DFT results

Compound; System; Theory; Binding energy E_b of the copper 2p3/2 level with respect to the Fermi energy after calibration to one experimental line [eV]; Cu 2p3/2 BE shift from the substrate signal [eV]; Cu 2p3/2 initial-state shift vs. the substrate line [eV]; Cu 2p3/2 final-state shift vs. the substrate line [eV]
bare Cu(111); "surface Cu atom (bonded to 12 Cu; 2.0 Å below the surface's top heavy atom; one of 16 alike)"; r2SCAN ΔSCF on r2SCAN+rVV10 geometries; 932.77; -0.03; -0.05; 0.02